Calculated properties

formula	space group	case	method	remark	result
Zn₂MgO₃	Cm, #8	ordered Cm structure with 39% unlike-atom pairs	PBEsol+U	doubtful: it includes the strain energy of another functional's geometry	energy relative to the Cm order with 50% unlike pairs 1.722 meV/atom
MoW₃S₇Te	-	two-dimensional (2D) nanosheet	PBE	doubtful	ionization energy 5.26 eV